gaseous AlCl2(OH) | PBE0-D3(BJ) | dipole moment: 1.59 D | highest occupied molecular orbital (HOMO) energy: -9.34 eV | calculated HOMO–LUMO gap: 8.05 eV | ZPE: 44.8 kJ/mol | molar entropy under standard conditions of pressure, 298 K: 323 J/(mol K) | strongest IR band position (harmonic): 666 cm^-1
gaseous Ga(PH3), name: (phosphine)gallium | ωB97M-V without VV10//ωB97X-D3(BJ) | dipole moment: 1.90 D
isolated neutral Mg–Sr atom pair, lowest electronic state found, positive if the Sr end is positive | scalar-relativistic r²SCAN | dipole moment at a separation of 0.2 Å: 2.20 D | dipole moment at a separation of 0.25 Å: 2.55 D | dipole moment at a separation of 0.3 Å: 2.98 D | dipole moment at a separation of 0.35 Å: 3.35 D | dipole moment at a separation of 0.4 Å: 3.58 D | dipole moment at a separation of 0.45 Å: 3.48 D
an isolated pair of neutral Mo and W atoms, lowest electronic state found, positive if the W end is positive | scalar-relativistic r²SCAN | dipole moment at a separation of 1.4 Å: -1.18 D | dipole moment at a separation of 1.5 Å: -1.67 D | dipole moment at a separation of 1.6 Å: -2.07 D | dipole moment at a separation of 1.8 Å: -2.00 D | dipole moment at a separation of 2 Å: -1.16 D
gaseous AsH2(NCO) | PBE0-D3(BJ) | dipole moment: 2.78 D | highest occupied molecular orbital (HOMO) energy: -7.80 eV | calculated HOMO–LUMO gap: 6.74 eV | ZPE: 76.3 kJ/mol | molar entropy under standard conditions of pressure, 298 K: 309 J/(mol K) | strongest IR band position (harmonic): 2354 cm^-1
gaseous B(OSiMe3)3 | PBE0-D3(BJ) | dipole moment: 0.01 D | highest occupied molecular orbital (HOMO) energy: -8.01 eV | calculated HOMO–LUMO gap: 7.66 eV | ZPE: 925.7 kJ/mol | molar entropy under standard conditions of pressure, 298 K: 721 J/(mol K) | strongest IR band position (harmonic): 1385 cm^-1
gaseous c-C2H4O, name: ethylene oxide | ωB97M-V without VV10//ωB97X-D3(BJ) | dipole moment: 1.89 D | isotropic static electronic polarizability: 4.25 Å3
gaseous SiBr3OCHO | ωB97X-D3(BJ) | dipole moment: 1.56 D
an isolated pair of neutral He and Mn atoms, lowest electronic state found, positive if the Mn end is positive | scalar-relativistic r²SCAN | dipole moment at a separation of 1.2 Å: -2.50 D | dipole moment at a separation of 1.3 Å: -2.57 D | dipole moment at a separation of 1.4 Å: -2.59 D | dipole moment at a separation of 1.5 Å: -2.57 D | dipole moment at a separation of 1.6 Å: -2.50 D | dipole moment at a separation of 1.8 Å: -2.24 D
isolated neutral Lu–Ir atom pair, lowest electronic state found, positive if the Ir end is positive | scalar-relativistic r²SCAN | dipole moment at a separation of 1 Å: -3.91 D | dipole moment at a separation of 1.1 Å: -3.70 D | dipole moment at a separation of 1.2 Å: -3.23 D | dipole moment at a separation of 1.3 Å: -2.78 D | dipole moment at a separation of 1.4 Å: -2.58 D | dipole moment at a separation of 1.5 Å: -2.65 D
gaseous Zn(OAc), name: (acetato)zinc | ωB97M-V without VV10//ωB97X-D3(BJ) | dipole moment: 0.38 D
isolated neutral Ge–Ta atom pair, lowest electronic state found, positive if the Ta end is positive | scalar-relativistic r²SCAN | dipole moment at a separation of 0.35 Å: -1.09 D | dipole moment at a separation of 0.4 Å: 0.14 D | dipole moment at a separation of 0.45 Å: 1.10 D | dipole moment at a separation of 0.5 Å: 2.24 D | dipole moment at a separation of 0.6 Å: 5.52 D | dipole moment at a separation of 0.7 Å: 4.90 D
an isolated pair of neutral Mg and Sb atoms, lowest electronic state found, positive if the Sb end is positive | scalar-relativistic r²SCAN | dipole moment at a separation of 0.2 Å: -1.67 D | dipole moment at a separation of 0.25 Å: -2.51 D | dipole moment at a separation of 0.3 Å: -0.49 D | dipole moment at a separation of 0.35 Å: 0.03 D | dipole moment at a separation of 0.45 Å: -1.61 D | dipole moment at a separation of 0.5 Å: -1.08 D
gaseous WCl5(NHMe2), name: pentachloro(dimethylamine)tungsten | ωB97M-V without VV10//ωB97X-D3(BJ) | dipole moment: 5.55 D
gaseous YHCl2 | ωB97X-D3(BJ) | dipole moment: 0.45 D
gaseous Se(iPr), name: isopropylselenium | ωB97M-V without VV10//ωB97X-D3(BJ) | dipole moment: 1.72 D